First-principles data

[DFT (r2SCAN)] Hf2NbSn [P4/mmm]: formation enthalpy = -0.29 eV per atom
[DFT (r2SCAN)] MnP-type nickel monosilicide, +2.25% uniaxial strain along [010]: longest Ni bond length in the first coordination shell = 2.699 Å, average lateral strain = -0.911 %